First-principles data

NaGeNO [Pmmn, orthorhombic] by HSE06 hybrid DFT (remark: doubtful) -> hole mass (harmonic mean over directions) 0.681 m_e
Zn3Sr2BaO6 [C2, monoclinic], at 4.5 GPa by rigid-ion Morse (force field) -> volume 15 Å³ per atom
Cu2Sc2Ba3O5S2 [I4/mmm, tetragonal] by DFT (PBEsol) -> volume 16 Å³ per atom
CuIrMg2N2 [Pmmm, orthorhombic] by HSE06 hybrid DFT -> formation energy -0.1 eV per atom
NiPd2Ta [P4/mmm, tetragonal], biaxial ε∥ = -2.4%, (001) plane by HSE06 hybrid DFT -> net magnetic moment 0.3 μB per atom
ordered Rb0.5Na0.5O3 [C2/m, monoclinic] by HSE06 hybrid DFT -> density of states within about 0.2 eV of the Fermi level 0.783 states/eV per atom
AgKF2 [P63/mmc, hexagonal] by DFT (PBEsol) -> volume 16 Å³ per atom
HfSr6O8 [Fm-3m, cubic] by SevenNet-0 (machine-learned potential) (remark: without LO-TO splitting) -> highest zone-center phonon frequency 565 cm⁻¹
CdAsP [C2, monoclinic] by GLLB-SC -> computed smallest direct gap 1.649 eV
ordered LiBeP0.5Sb0.5 [P4mm, tetragonal] by DFT (PBEsol) -> formation energy -0.4 eV per atom
Mo2BC [Amm2, orthorhombic] by r2SCAN+rVV10 -> density of states within about 0.2 eV of the Fermi level 0.465 states/eV per atom, mean Fermi velocity 6.226 10⁵ m/s
CuGaBr4 [I-4] by DFT (PBEsol) -> static dielectric constant 6